Computed values

a pair of neutral Cl and Lu atoms in vacuum (lowest electronic state found, relative to the separate atoms) was studied in scalar-relativistic LDA (remark: not checked against measurements), where its interaction energy (0.7 Å apart) equals 520.0 eV, its interaction energy (0.8 Å apart) equals 318.9 eV, its interaction energy (0.9 Å apart) equals 197.8 eV, its interaction energy (1 Å apart) equals 123.7 eV, its interaction energy (1.1 Å apart) equals 79.22 eV and its interaction energy (1.2 Å apart) equals 51.54 eV.
Within r2SCAN ΔSCF on r2SCAN+rVV10 geometries, an N atom (bonded to 2 C and Hf, and to Mg of the surface; N-C 1.46 Å, N-Hf 2.07 Å, N-surface Mg 2.42 Å) of intact adsorbed Hf(NMe2)4 on bare MgO(100) (coverage 0.71 per nm²) (remark: its lab check passed, but had no case like this) is found to have a core-level N 1s binding energy (from the vacuum level of the adsorbate-free surface, calibrated to one measured line) of 402.79 eV.
The reaction Mo(CO)6 → Mo(CO)5* + CO at a full inhibitor layer of trimethoxy(phenyl)silane (bound by SiPh(OMe)3 + H* → SiC8H11O2* + CH4O; 2.1 per nm²) on a-SiO₂ slab with 4.1 surface OH per nm² (1.45 nm² cell, gas at 10 Pa) was studied in transition-state theory on optB88-vdW//r2SCAN+rVV10 (remark: not checked against measurements; from a constrained structure, not a true saddle; one patch of a glass that a learned potential made; the slab has a lower form; with estimated vibrations), where its log10 of the net rate per site in s⁻¹, ignoring competing reactions (150 °C) equals -14.7, its log10 of the net rate per site in s⁻¹, ignoring competing reactions (250 °C) equals -12.0 and its log10 of the net rate per site in s⁻¹, ignoring competing reactions (350 °C) equals -10.1.
Within transition-state theory on RPBE//r2SCAN+rVV10, the etch step *WCl4 + *Cl → WCl5(g) (the W is an adatom, and takes Cl from the terrace) on W(110) bearing 3.5 terrace Cl per nm² (1.13 nm² cell) (remark: not checked against measurements; the products lie above the transition state) is found to have a log10 of the rate constant of crossing the barrier in s⁻¹ (from the start of the path, 25 °C) of -2.1, a log10 of the rate constant of crossing the barrier in s⁻¹ (from the start of the path, 250 °C) of 4.2 and a log10 of the rate constant of crossing the barrier in s⁻¹ (from the start of the path, 600 °C) of 7.5.
Within r2SCAN meta-GGA, polar orthorhombic (Pca21) ZrO2 with Si on 6.25% of the cation sites ((001) film at -3% biaxial strain, one quasi-random Zr30Si2O64 cell) (remark: not checked against measurements) is found to have a mean static permittivity (at fixed strain) of 24.4, a static permittivity normal to the film (at fixed strain) of 28.3, a mean optical permittivity of 4.97, a static permittivity along the long axis a (at fixed strain) of 21.0, a static permittivity along b (at fixed strain) of 24.0 and a static permittivity along the polar axis c (at fixed strain) of 28.3.
The band of the umbrella of SiH3 bonded to Ge (one mode per cell) at the reacting site after the step SiH3CH3(g) → SiH3* + CH3* (at neighbouring atoms of two dimers in one row (bare Ge and bare Ge)) on Si(001)-2×1 with all other surface sites capped by H (2.4 nm² cell) was studied in DFT (PBEsol) (remark: not checked against measurements; the product may have lower forms), where its infrared intensity (per cell, field normal to the surface) equals 110 km/mol.
the dissociation step NO(a) → N(a) + O(a) on Ni₂Si(100) (δ phase, Ni termination, b < a < c) was studied in optB88-vdW//rev-vdW-DF2 (remark: not checked against measurements), where its reaction energy (each species adsorbed separately) equals -1.48 eV.
Within ωB97M-V//ωB97X-D3(BJ), the gas-phase dissociative ionization e⁻ + RhBr → Rh⁺ + Br + 2 e⁻ (remark: not checked against measurements; includes a large, rough spin-orbit shift; an atom's spin-orbit lowering may be too small) is found to have a thermochemical threshold energy at 0 K of 10.31 eV.
Ni vacancy in NiAl (Pm-3m) was studied in RPBE + dilute-defect thermodynamics with r2SCAN vibrations (remark: the same calculation in r2SCAN missed its lab check on diffusion in compounds), where its log10 of the equilibrium concentration per lattice site at 400 °C (stoichiometric crystal) equals -4.9, its log10 of the equilibrium concentration per lattice site at 400 °C (0.2 at.% excess Al) equals -2.4 and its log10 of the equilibrium concentration per lattice site at 400 °C (0.2 at.% excess Ni) equals -6.2.
antipolar Pbca ZrO₂ co-doped with 12.5% Gd and 6.25% Si on the cation sublattice and charge-compensated by 3.12% vacancies on the O sublattice (stress-free, one quasi-random Zr26Gd4Si2O62 cell) was studied in DFT-LDA (remark: not checked against measurements), where its shortest edge of the pseudocubic cell equals 5.030 Å, its middle edge of the pseudocubic cell equals 5.079 Å and its longest edge of the pseudocubic cell equals 5.204 Å.
Within ωB97M-V//ωB97X-D3(BJ), anion dissociation (IrOF₃⁻ → IrF₃ + O⁻, gas phase) (remark: not checked against measurements; unsure, as CCSD(T) disagrees; a ground state's spin is unsure) is found to have a dissociation energy at 0 K of 6.43 eV.
Within r2SCAN+rVV10, the reaction NH3(g) → NH2* + H* (dissociative adsorption; NH2 goes to the Si atom and H to the Ge atom) at the two atoms of one dimer (bare Si and bare Ge) on clean (001) surface of silicon with 2×1 periodicity (2.36 nm² cell) is found to have a N-Si distance at the transition state (a bond that the reaction forms) of 1.83 Å, a H-Ge distance at the transition state (a bond that the reaction forms) of 1.77 Å, a N-H distance at the transition state (a bond that the reaction breaks) of 1.51 Å and a lower bound on the transition state's imaginary frequency of 1284 cm-1.
Within a collision-limit estimate on ωB97M-V//PBE0-D3(BJ), the gas-phase reaction Sn(SiMe3)Cl3 → SnCl3 + SiMe3 (remark: not checked against measurements) is found to have a log10 of an upper bound on the high-pressure rate constant in s⁻¹ (200 °C) of -14.9, a log10 of an upper bound on the high-pressure rate constant in s⁻¹ (300 °C) of -8.9 and a log10 of an upper bound on the high-pressure rate constant in s⁻¹ (400 °C) of -4.8.
a pair of neutral Cd and Ba atoms in vacuum (lowest electronic state found) was studied in scalar-relativistic r2SCAN, where its highest occupied orbital energy (0.8 Å apart) equals -3.51 eV, its highest occupied orbital energy (0.9 Å apart) equals -2.33 eV, its highest occupied orbital energy (1 Å apart) equals -2.75 eV, its highest occupied orbital energy (1.1 Å apart) equals -3.06 eV, its highest occupied orbital energy (1.2 Å apart) equals -3.22 eV and its highest occupied orbital energy (1.3 Å apart) equals -3.28 eV.
the third transition state in the aqueous cleavage of the Si-Si bond of SiH(OH)-Si on an edge of a ten-atom cage cut from silicon and capped with H, as on a (100) face (a cluster model of silicon) by HF (3 further explicit waters, etchant at 1 mol/L, associative path; at this point: 2 H transfers) was studied in ωB97M-V/SMD//B3LYP-D4, where its intrinsic atomic orbital charge on the central Si equals 1.30 e and its intrinsic atomic orbital charge on the leaving Si equals -0.21 e.
Within PBEsol on HSE06 geometries, a missing C atom next to a B dopant on a Si site in 4H-SiC (P6₃mc) (4H polytype, charge 0, spin 1/2, on the hexagonal site of C and the quasi-cubic site of Si, about Cs symmetry, nucleus: Si with 4 C at 1.88 Å, 3.04 Å from the atom with the most spin) is found to have a net spin on the atom (in its Voronoi cell) of 0.019 electrons.